crystal	system	theory	remark	result
initially bare (110)-oriented rutile SnO2 after a surface uptake of 0.8 × 10¹⁴ HCl/cm²	1.29 nm² cell	r2SCAN+rVV10	sensitive to the slab's thickness	mean net atomic charge (Bader) before modification, surface O that gains 1 added H neighbours -1.22 e; ⟨q_Bader⟩ after modification, surface O coordinated by 1 added H -1.26 e; mean O–Sn back-bond length before modification, for back bonds that stay intact, surface O bonded to 1 of the added H 1.978 angstrom; avg. O-Sn back bond length, modified surface, intact bonds, surface O with 1 added H 2.112 angstrom
O-adsorbed Al(111) (θ = 1.2 O/nm², initially adsorbate-free surface)	0.83 nm² cell	r2SCAN+rVV10	-	mean net atomic charge (Bader) before modification, surface Al that gains 1 added O neighbours 0.01 e; ⟨q_Bader⟩ after modification, surface Al coordinated by 1 added O 0.71 e; initial mean bond distance to back-bonded Al neighbors, intact bonds, for surface Al that takes up 1 added O 2.833 angstrom; mean bond distance from surface Al carrying 1 added O to its back-bonded Al neighbours, intact bonds, after modification 2.861 angstrom